| compound | space group | case | theory | remark | Fermi contact hyperfine coupling of ¹⁷⁵Lu [MHz] | anisotropic ¹⁷⁵Lu hyperfine constant b (A∥ = a + 2b) [MHz] |
|---|---|---|---|---|---|---|
| monoclinic HfO2 | P21/c | Lu on Hf's site next to W on Hf's site, charge -1, spin 1, about C1 symmetry, nucleus: Lu with 7 O at 2.15 to 2.35 Å, part of the defect, 3.3 Å from the atom with the most spin | HSE06 | the isotropic part lacks core polarization | 11.3 | 0.60 |